gaseous NbCl4(OtBu)⁻, doublet, anion of: (tert-butoxo)tetrachloroniobium by ωB97X-D3(BJ) -> ∠(Cl–Nb–O)_max 119 degrees